At the DFT-PBEsol level, an Au atom occupying a Ni lattice site in Zr2Ti3Ni2 in C2/m (1 in every 8 substituted) shows a DOS within ~0.4 eV of E_F of 1.183 states/eV per atom. According to HSE06+D3(BJ), a Bi atom occupying a Si lattice site in InSiTe3 in P-31m (16.7% Bi substitution) has a calculated energy gap between occupied and unoccupied states of 0.000 eV. According to vdW-DF2, the (11-20) face of MgY2CoO6 in R-3 (10.8 Å slab) has a WF of 6.21 eV. According to hybrid DFT (HSE06), the (10-10) face of Rh2In2Sn in P-3m1 (7.7 Å slab) has a WF of 4.47 eV. According to hybrid DFT (HSE06), a Li atom occupying an Al lattice site (site 2 of 2) in Al4Zr2C5 in C2/m (1 in every 12 substituted) has a substitution energy E_sub of 3.36 eV. At the DFT (r2SCAN) level, the (001) face of Rb2CaBr4 in C2/m (8.1 Å slab) shows an ionization energy of 5.75 eV. According to DFT (r2SCAN), the (001) face of ScAlGe in I4/mmm (13.7 Å slab) has a surface energy per unit area of 0.95 J m-2. At the DFT (LDA) level, the (001) face of InAlTe3 in P21/c (11.1 Å slab) shows an ionization energy of 5.40 eV. According to DFT (r2SCAN), a Pb atom occupying a Ge lattice site in Fe6GaGe in P4/mmm (1 in every 4 substituted) has a cell parameter a of 3.684 Å, a lattice parameter c of 7.346 Å, a mean distance between the dopant and its 12 nearest neighbours of 2.679 Å and a volumetric strain based on volume per atom of 2.720 %. At the DFT (r2SCAN) level, CdGa4P4Se in Cm shows a volume per atom of 21.6 Å³ per atom. According to mBEEF, a neutral Cu-on-Se antisite defect (next to 1 Cu and 3 Ti) in CuTi4InSe8 in I-4m2 (28 atoms per supercell, pure elements as reference) (remark: doubtful: it includes the strain energy of another functional's geometry) has an E_f of 3.49 eV. At the hybrid DFT (HSE06) level, Ag4SnSiS2Te4 in Cm shows a calculated band gap E_g of 0.78 eV.